Computed values

- In3Ga2As5 in I-4m2, (100) surface, 8.5 Å film: PBE surface energy 0.47 J/m²
- CsCl-type LiPd (1 1 0), 10.4 Å film: PBEsol density of states within about 0.2 eV of the Fermi level 0.366 states/eV per atom
- trigonal tellurium in P3121, neutral vacancy (V_Te), 27-atom cell: PBEsol mean outward shift of the defect site's first shell of neighbours -0.070 Å, largest shift of a host atom 0.239 Å
- GeSb2Se4 in R-3m: PBEsol density of states within about 0.4 eV of the Fermi level 0.418 states/eV per atom
- NbSnS4 in P2/m, neutral Sn interstitial, 24-atom cell, from the pure elements: PBE (remark: doubtful: it includes the strain energy of another functional's geometry) formation energy 0.74 eV
- BiSbS3 in P21/m, ultrathin sheet, 1 layer: LDA electron effective mass 0.16 electron masses
- ordered Sn0.2Ge0.8S0.2Te0.8 (0 1 0) in Cm, 8.4 Å film: PBE mean distance to the nearest neighbour 2.712 Å, distance between the film's outermost nuclei 6.723 Å, shortest distance between two atoms 2.398 Å
- HfZrTi2O8 in I-4, neutral Ti vacancy (site 2 of 2), 24-atom cell: PBEsol net spin moment of the cell 4 μB, largest spin moment on one atom 0.659 μB